First-principles data

Formula	Space group	System	Functional	Remark	Isotropic ¹⁷⁷Hf hyperfine coupling a [MHz]	Axial ¹⁷⁷Hf hyperfine coupling b (A∥ = a + 2b) [MHz]
monoclinic hafnium oxide	P21/c	nearest-neighbor S_O–v_O pair, charge +1, spin 1/2, on the O site with 3 Hf at a mean 2.08 Å and the O site with 3 Hf at a mean 2.08 Å, about C1 symmetry, nucleus: Hf with 7 O at 2.04 to 2.24 Å, 3.89 Å from the atom with the most spin	r2SCAN on HSE06 geometries	hardly checked against measurements for such a metal; the orbital term is left out, and may be large; the isotropic part lacks core polarization	12.9	-0.35